DFT results

formula	space group	system	method	remark	result
amorphous Ru80Al20	-	melt-quenched	PBEsol	one sample is partly crystalline; a learned potential made the glass	shortest Al–Al distance 2.51 Å; minimum Al–Ru nearest-neighbour separation 2.40 Å; shortest Ru–Ru distance 2.32 Å
LiAl (lithium aluminide)	Fd-3m, cubic	atomic site-swapping disorder, long-range order parameter S = 0.75, with 1 fully ordered and 0 fully disordered	PBEsol	-	shortest Al–Al distance 2.64 Å; d_min(Al–Li) 2.53 Å; shortest Li–Li distance 2.62 Å
RhAl (rhodium aluminide)	Pm-3m, cubic	randomly distributed Al vacancies, 24% of Al sites, equivalent to 11.8 per 100 total lattice sites	PBEsol	-	shortest Al–Al distance 2.70 Å; d_min(Al–Rh) 2.41 Å; shortest Rh–Rh distance 2.48 Å
AlIr	Pm-3m, cubic	atomic site-swapping disorder, long-range order parameter S = 0.00, with 1 fully ordered and 0 fully disordered	PBEsol	the lattice partly rebuilt itself on relaxing; a cell changed shape, which a film might not allow	shortest Al–Al distance 2.50 Å; d_min(Al–Ir) 2.33 Å; shortest Ir–Ir distance 2.56 Å